Simulation summary

ordered Ga₀.₇₅Al₀.₂₅N(11-20) slab (space group R3m), slab thickness = 7.9 Å
functional: DFT-r2SCAN
IP: 5.81 eV

InAl₃As₂Sb₂(11-20) slab (space group R3m), slab thickness = 10.6 Å
functional: MS-PBEl
IP: 5.01 eV